First-principles data

Compound	Case	Method	H-Br distance (forming bond) [Å]	H-Br Mayer bond order (forming bond)
gas-phase silyl-transfer TS leading from the reactants WBr5 and SiHCl3 to the products W(SiCl3)Br4 and HBr	on the doublet potential energy surface	ωB97X-D3(BJ)	1.68	0.46